TPSS gives a neutral Te vacancy (next to 3 Sb) in GeSb2Te4 (R3m) (28-atom cell, from the pure elements) (remark: doubtful: it includes the strain energy of another functional's geometry) an energy of formation of 1.34 eV.
MACE-MPA-0 (machine-learned potential) gives a neutral Ta vacancy in TaWMo2 (Fm-3m) (32-atom cell, from the pure elements) an energy of formation of 3.81 eV.
PET-MAD-S 1.6 (machine-learned potential) gives a neutral vacancy on the Si sublattice (VSi) (site 1 of 3) in SnSi3Ge4 (P3m1) (32-atom cell, chemical potentials of the pure elements) an energy of formation of 3.35 eV.
DFT-LDA predicts that a neutral Na-on-Nb antisite (NaNb) in Na2TaNbO6 (R-3) (40-atom cell, chemical potentials of the pure elements) (remark: doubtful: it includes the strain energy of another functional's geometry) has an energy of formation of 13.54 eV.
DFT (PBE) predicts that a neutral N vacancy (site 4 of 4) in Ge3N4 (P31c) (28-atom cell, Ge-rich) (remark: doubtful: it includes the strain energy of another functional's geometry) has an energy of formation of 2.49 eV.
DFT (PBEsol) gives a neutral Si-on-Ge antisite (SiGe) (site 3 of 4) in Ge2Si5 (Imm2) (supercell size: 28 atoms, chemical potential limit: Si-rich) an energy of formation of 0.01 eV.
DFT (PBEsol) gives a neutral vacancy on the Hf sublattice (VHf) in HfN (P6_3/mmc) (supercell size: 36 atoms, chemical potential limit: N-rich) an energy of formation of 0.17 eV.
DFT (r2SCAN) gives a neutral vacancy on the Br sublattice (VBr) in rock salt RbBr (Fm-3m) (supercell size: 32 atoms, chemical potential limit: Br-rich) (remark: doubtful) an energy of formation of 4.46 eV.
DFT (PBE) predicts that a neutral vacancy on the Rb sublattice (VRb) (next to 3 As, 1 P and 7 Rb) in Rb6PAs (P-6m2) (24-atom cell, chemical potentials of the pure elements) has an energy of formation of 0.51 eV.
DFT (PBEsol) predicts that a neutral As interstitial (As(i)) in cubic InAs (F-43m) (supercell size: 32 atoms, chemical potential limit: As-rich) (remark: doubtful: it includes the strain energy of another functional's geometry) has an energy of formation of 2.35 eV.
r2SCAN+rVV10 predicts that a neutral vacancy on the Sb sublattice (VSb) (site 6 of 6) in Sb2SeTe2 (P1) (30-atom cell, chemical potentials of the pure elements) (remark: doubtful: it includes the strain energy of another functional's geometry) has an energy of formation of 1.04 eV.
PBEsol+D3 predicts that a neutral Al-on-P antisite (AlP) in AlPS2Se2 (P-4) (24-atom cell, chemical potentials of the pure elements) (remark: doubtful: it includes the strain energy of another functional's geometry) has an energy of formation of 0.42 eV.